Simulation summary

crystal & system & functional & remark & result \\
\hline
m-hafnium oxide & oxygen–titanium complex (O$_{\mathrm{i}}$–Ti$_{\mathrm{Hf}}$), charge 0, on the O site with 3 Hf at 2.04 to 2.14 Å, atom: Hf with 8 O at 2.06 to 2.27 Å, 2.2 Å from the defect & HSE06 ΔSCF on r2SCAN geometries & such values missed their lab check, which had only other elements; the frozen core may make Hf's shifts 10 to 20% too large & E$_{B}$(Hf 4f) − E$_{B}$(Hf 4f, perfect crystal) 0.26 eV \\
monoclinic HfO2(001) on amorphous SiO2 & Hf atom (bonded to 6 O at 2.00 to 2.18 Å; 2.5 Å from the defect's centre; 1.6 Å into the monoclinic HfO2 from the interface) at an O vacancy (charge 0; 0.2 Å into the monoclinic HfO2 from the interface) in a stack & HSE06 ΔSCF & atoms' shifts narrowly missed their lab check; one small model of the interface; the frozen core made Hf's shifts 21% too large in test molecules & change in the same atom's Hf 4f binding energy on introducing the defect -0.35 eV \\